Simulation summary

| Compound | Symmetry | Case | Functional | Remark | E_f [eV] |
|---|---|---|---|---|---|
| NbTi5C6 | P-3m1 | neutral C vacancy (site 2 of 3), 48-atom cell, from the pure elements | DFT (PBEsol) | - | 0.93 |
| AlC₂Nb₂W | P6₃mc, No. 186 | neutral W_Al, 48-atom cell, from the pure elements | HSE06 hybrid DFT | doubtful: it includes the strain energy of another functional's geometry | 1.98 |
| Cd2Zn2S3Te | Pm | neutral Zn-on-Cd antisite (next to 3 S and 1 Te), 32-atom cell, from the pure elements | HSE06 hybrid DFT | doubtful: it includes the strain energy of another functional's geometry | -0.35 |
| ordered CdS₀.₇₅Se₀.₂₅ | Pm, No. 6 | neutral V_Se, 32-atom cell, from the pure elements | DFT (PBEsol) | - | 2.51 |
| La₂O₆PbSn | R3, No. 146 | neutral V_Pb, 40-atom cell, from the pure elements | PET-OMat-S (machine-learned potential) | - | 2.50 |
| YCu6Ge2 | P4/mmm | neutral Cu-on-Ge antisite, 36-atom cell, from the pure elements | DFT (PBEsol) | doubtful | 0.76 |
| AgPd₂Zr | P4/mmm, No. 123 | neutral V_Pd, 32-atom cell, from the pure elements | DFT (PBEsol) | - | 2.21 |
| ordered Hf₀.₅Ti₀.₅N | P6₃/mmc, No. 194 | neutral Nᵢ, 32-atom cell, from the pure elements | MS-PBEl | doubtful: it includes the strain energy of another functional's geometry | 4.06 |
| ordered Ge₀.₇₅Si₀.₂₅ | R-3, No. 148 | neutral V_Ge, 64-atom cell, Si-rich | MACE-MPA-0 (machine-learned potential) | - | 1.54 |
| AuPd₂Sc₅ | I4/mcm, No. 140 | neutral V_Sc (12-fold site), 32-atom cell, from the pure elements | HSE06 hybrid DFT | doubtful: it includes the strain energy of another functional's geometry | 2.16 |
| ZrGe | Cmcm | neutral Ge interstitial, 24-atom cell, Zr-rich | r2SCAN meta-GGA | - | 6.15 |
| In8PAs3Sb4 | Pm | neutral As vacancy (site 3 of 3), 32-atom cell, from the pure elements | MACE-MPA-0+D3(BJ) (machine-learned potential) | - | 1.47 |
| CaMg₃O₄ | Pmmm, No. 47 | neutral V_O (site 3 of 3), 32-atom cell, from the pure elements | BEEF-vdW | - | 6.74 |
| Mo₂Ta₂W₃ | C2/m, No. 12 | neutral Ta_W (14-fold site), 28-atom cell, from the pure elements | DFT-LDA | doubtful: it includes the strain energy of another functional's geometry | -0.28 |
| Ca2AlGeAs | P-1 | neutral Ca vacancy (8-fold site), 30-atom cell, from the pure elements | PET-OMAD-S (machine-learned potential) | - | 2.87 |
| FeRhS4 | P21/c | neutral S-on-Rh antisite, 24-atom cell, from the pure elements | r2SCAN meta-GGA | - | 5.02 |